sphalerite (ZnS), electrons; PBEsol on HSE06 bands; drift mobility at room temperature 440 cm² V⁻¹ s⁻¹; weighted mobility μw at room temperature 40 cm² V⁻¹ s⁻¹; diffusion constant at room temperature 11 cm²/s; momentum relaxation time at room temperature 53 fs; acoustic phonon contribution to resistivity (to the nearest 5%) 0.00; conductivity effective mass at room temperature 0.21 m₀
hexagonal GaN, electrons; PBEsol on HSE06 bands; μ_drift (∥ a, 300 K) 1800 cm² V⁻¹ s⁻¹; μ_drift (∥ c, 300 K) 1700 cm² V⁻¹ s⁻¹
hexagonal ZnSe, holes; PBEsol on HSE06 bands+SOC; μ_drift (∥ a, 300 K) 78 cm² V⁻¹ s⁻¹; μ_drift (∥ c, 300 K) 42 cm² V⁻¹ s⁻¹